{"formula": "TaNbO5", "sg": "Pm", "case": "+2% strain applied along the [100] axis", "xc": "rev-vdW-DF2", "hole mass (harmonic mean over directions) [m_e]": 1.987}
{"formula": "WMoS4", "sg": "P-6m2", "case": "+2% strain applied along the [11-20] axis", "xc": "optB88-vdW", "hole mass (harmonic mean over directions) [m_e]": 0.695, "energy relative to the unstrained cell [meV/atom]": 4.498, "uniaxial stress, positive in tension [GPa]": 3.832}
{"formula": "VCoSi", "sg": "F-43m", "xc": "GGA-PBEsol", "hole mass (harmonic mean over directions) [m_e]": 0.686, "shear modulus (Hill average) [GPa]": 112.3, "Young's modulus (Hill average) [GPa]": 285.5, "elastic constant C11 [GPa]": 346.7, "elastic constant C12 [GPa]": 138.9}
{"formula": "LiAsO2", "sg": "R-3m", "xc": "GGA-PBE", "hole mass (harmonic mean over directions) [m_e]": 1.017, "shear modulus (Hill average) [GPa]": 45.12, "Young's modulus (Hill average) [GPa]": 117.1, "elastic constant C11 [GPa]": 206.2, "elastic constant C12 [GPa]": 75.18}